DFT results

| compound | space group | case | theory | remark | result |
|---|---|---|---|---|---|
| CrAl3 | P6_3/mmc | - | LDA | - | average volume per atom 13.8 Å^3/atom |
| LiBa2CuP2 | P-6m2 | (11-20) surface, 10.7 Å film | HLE16 | - | EA 2.17 eV |
| wolframite-type zinc molybdenum oxide | - | tin substitutional on molybdenum (SnMo), 1/4 substitution | r2SCAN+rVV10 | - | net magnetic moment of the simulation cell (spin only) 2 Bohr magnetons; largest on-site spin moment 0.715 Bohr magnetons |
| YInSe3 | R3c | - | HSE06 | - | calculated largest gap near E_F 1.819 eV; calculated ε(lowest unoccupied) − ε(highest occupied) 1.819 eV |
| BeZn3Te4 | P-4m2 | - | HSE06 | - | calculated largest gap near E_F 2.633 eV; calculated ε(lowest unoccupied) − ε(highest occupied) 2.633 eV |
| rock-salt cadmium monosulfide | Fm-3m | iron substitutional on cadmium (FeCd), 1/27 substitution | vdW-DF-C09 | doubtful: the moment doesn't fit the electron count, so bands are partly filled on this k-mesh | net magnetic moment of the simulation cell (spin only) 4.75 Bohr magnetons; largest on-site spin moment 3.673 Bohr magnetons |
| Pd8AuIn2 | Immm | (010) slab, slab thickness = 10.6 Å | r²SCAN | - | avg. NN distance r_NN 2.677 Å; separation of the film's two opposite outermost atomic planes 9.626 Å; shortest interatomic distance d_min 2.587 Å |
| TaIrSi | Pnma | (001) slab, slab thickness = 7.3 Å | HSE06 | doubtful: it includes the strain energy of another functional's geometry | γ_surf 3.23 J/m^2 |
| MnPdNiGa | I-4m2 | (100) slab, slab thickness = 3.8 Å | PBEsol+DMFT | - | largest long-lived d-shell local moment in the paramagnetic state 4.052 Bohr magnetons; max. instantaneous d moment 4.118 Bohr magnetons |
| TaRu2In | Fm-3m | (110) surface, 8.9 Å film | HSE06 | doubtful: it includes the strain energy of another functional's geometry | γ_surf 2.52 J/m^2 |
| FePtPdCu | I-4m2 | neutral vacancy on the palladium sublattice (VPd), calculated in a cell of 32 atoms | mBEEF | - | near-Fermi-level density of states (DOS, window half-width ≈ 0.4 eV) 0.465 states/eV per atom; spin polarization near the Fermi level -42.45 %; net magnetic moment of the simulation cell (spin only) 31.76 Bohr magnetons; largest on-site spin moment 3.455 Bohr magnetons |
| YIrO5 | C2/c | phosphorus substitutional on oxygen (PO) (site 1 of 3), 1/20 substitution | HSE06 | doubtful: it includes the strain energy of another functional's geometry | substitution energy 1.15 eV |
| Sr2Cu3O5 | Cmmm | Co substituting for Cu (site 1 of 2), 1 in 12 | HSE06 | doubtful: the run may have ended in a false, metastable or unconverged electronic or spin state | net magnetic moment of the simulation cell (spin only) 8 Bohr magnetons |
| Cu2CdIn2Se5 | Cm | - | PBEsol | - | average volume per atom 24.9 Å^3/atom |
| Mn2Au3Al | P4mm | - | r²SCAN | - | net spin moment 1.44 μB/atom |
| HfPd8Al2 | Immm | - | HSEsol | - | near-Fermi-level density of states (DOS, window half-width ≈ 0.4 eV) 0.261 states/eV per atom |